Calculated properties

Sc₂InAlN₄ (space group C2/m), uniaxial [100] strain of -2.4%; PET-MAD-S 1.6 (machine-learned potential) (remark: without LO-TO splitting); highest optical phonon frequency at Γ 695 1/cm
Mg2Hg2Se3Te (space group P3m1), -1% biaxial strain in the (0001) plane; SevenNet-l3i5+D3(BJ) (machine-learned potential); volume per atom 29.1 Å³ per atom
TaNbCo₄Al₆ (space group I4/mmm); DFT (r2SCAN); volume per atom 13.0 Å³ per atom
BaY₂O₄ (barium yttrium oxide) (space group Cmcm); HSEsol; volume per atom 15.3 Å³ per atom